1. orthorhombic HfMoN2 [Pnma]: BLYP (remark: doubtful: it includes the strain energy of another functional's geometry) formation energy -1.2 eV per atom
2. monoclinic HfZrSSe3 [P2/m], neutral selenium-site vacancy (site 3 of 3), 24-atom supercell: r2SCAN+rVV10 (remark: doubtful: the moment doesn't fit the electron count, so bands are partly filled on this k-mesh) calculated gap between filled and empty levels 0.000 eV
3. tetragonal Pt2Ni3Al5 [P4/mmm]: DFT-r2SCAN lattice constant a 2.950 Å, lattice constant c 14.73 Å, density 9.086 g/cm³, mean distance to the nearest neighbour 2.523 Å, shortest distance between two atoms 2.490 Å
4. K5RbBr6 [Cm]: DFT-PBEsol mean electron effective mass 0.37 electron masses
5. monoclinic Ta2CrS5Se [Cm], phosphorus atom occupying a selenium lattice site, sublattice concentration 1/4: HSE06+D3(BJ) (remark: doubtful: the cell isn't fully relaxed) density of states within about 0.4 eV of the Fermi level 0.157 states/eV per atom, spin polarisation near the Fermi level -97.14 %, net spin moment of the cell 9 μB, largest spin moment on one atom 2.748 μB
6. trigonal BaMgInGa3 [P3m1]: DFT-PBEsol density of states within about 0.4 eV of the Fermi level 0.485 states/eV per atom, energy of mixing from BaMgGa4 and BaMgIn4 in the P6/mmm structure 17.08 meV/atom
7. HfV2O7 [Pa-3], Pb substituting for V, 1 in 8: DFT-r2SCAN calculated widest gap near the Fermi level 2.825 eV, calculated gap between filled and empty levels 0.000 eV
8. tetragonal Sr2Zn3Ga4Si [P-4m2], neutral zinc-site vacancy (5-fold site), 30-atom supercell: r2SCAN+rVV10 density of states within about 0.4 eV of the Fermi level 0.329 states/eV per atom
9. monoclinic YAg7Al5 [C2], neutral silver-on-aluminum antisite (site 1 of 3), 26-atom cell, chemical potentials of the pure elements: DFT-r2SCAN formation energy 0.0 eV
10. Mo2CoRh5 [Amm2]: DFT-HSE06 net magnetic moment 0.3 μB per atom
11. tetragonal Nb4GaSb2 [I4/mcm], (101) slab, film thickness 6.7 Å: DFT-r2SCAN work function 4.1 eV
12. orthorhombic Pb4Sn3S7 [Imm2]: PBEsol0 calculated widest gap near the Fermi level 0.740 eV, calculated gap between filled and empty levels 0.740 eV
13. tetragonal Pd4Au5 [I4/mmm], (100) slab, film thickness 4.3 Å: DFT-r2SCAN (remark: doubtful) density of states within about 0.2 eV of the Fermi level 0.747 states/eV per atom
14. Heusler VNi2Al: r2SCAN+rVV10 density of states within about 0.4 eV of the Fermi level 0.917 states/eV per atom
15. Fe2Ir9Ni [P4/mmm]: DFT-r2SCAN lattice constant a 3.759 Å, lattice constant c 11.31 Å
16. tetragonal NiBi4 [P4/nbm], (100) slab, film thickness 13.0 Å: DFT-r2SCAN (remark: doubtful) density of states within about 0.2 eV of the Fermi level 0.527 states/eV per atom
17. hexagonal chromium titanium aluminum carbide [P63/mmc], silicon atom occupying a carbon lattice site, sublattice concentration 1/16: DFT-r2SCAN density of states within about 0.4 eV of the Fermi level 0.452 states/eV per atom, spin polarisation near the Fermi level 32.85 %, net spin moment of the cell 29.57 μB, largest spin moment on one atom 2.016 μB
18. Fe12Pd3Pt [Im-3m]: PBEsol+DMFT largest lasting moment of a d shell in the paramagnet 2.090 μB, largest instantaneous moment of a d shell 2.536 μB
19. bridgmanite (magnesium metasilicate) [Pnma], iron atom occupying a magnesium lattice site, sublattice concentration 1/8: r2SCAN+rVV10 net spin moment of the cell 4 μB, largest spin moment on one atom 3.504 μB
20. full-Heusler TiCo2Si, (110) slab, film thickness 4.0 Å: DFT-PBEsol density of states within about 0.2 eV of the Fermi level 0.824 states/eV per atom, largest spin moment on one atom 0.000 μB
21. monoclinic CoCu4Al5 [C2/m], (010) slab, film thickness 4.0 Å: DFT-PBEsol surface energy 1.6 J/m²
22. monoclinic FeCo2Pd3 [Cm]: DFT-PBEsol net magnetic moment 1.2 μB per atom
23. monoclinic Ag4Al3InSe8 [C2]: DFT-HSE06 density 5.109 g/cm³, mean distance to the nearest neighbour 2.475 Å, lattice constant a 8.553 Å, lattice constant b 11.19 Å, lattice constant c 8.556 Å, β of the conventional cell 90.00 °
24. trigonal Zr8NO2 [P-3m1], (10-10) slab, film thickness 11.7 Å: r2SCAN+D3(BJ) density of states within about 0.2 eV of the Fermi level 0.873 states/eV per atom